Calculated properties

Compound & Symmetry & Method & Remark & LO phonon at Γ [cm⁻¹] & experimental value \\
\hline
zircon-type VNdO$_4$ & - & BLYP & the highest of several in any direction & 896 & - \\
wurtzite CdS & P63mc & r2SCAN+D3 & the highest of several in any direction & 300 & zone-centre LO phonon 306.9 cm⁻¹ (wurtzite, single crystal, 77 K, E1, Raman scattering) \\
WAg$_2$O$_4$ & #34 & DFT-LDA & the highest of several in any direction & 886 & - \\
SnZrS$_3$ & #62 & r2SCANh & the highest of several in any direction & 341 & - \\